Q: What does PET-OMat-S (machine-learned potential) give for tetragonal Fe6CoPt [P4/mmm, #123] (under biaxial strain of +0.5% in the (001) plane)?
A: The atomic volume is 12.4 Å³ per atom.

Task: estimate the PBE result for tetragonal ZnPb4SSe4 [I4mm, #107].
Answer: atomic volume 28.0 Å³ per atom

Task: estimate the MACE-MPA-0 (machine-learned potential) result for tetragonal Sr2HfRuO6 [I4/m, #87] (under biaxial strain of +1% in the (001) plane).
Answer: atomic volume 13.4 Å³ per atom

Task: estimate the PBEsol result for trigonal AlLuO3 [P3m1, #156].
Answer: atomic volume 11.4 Å³ per atom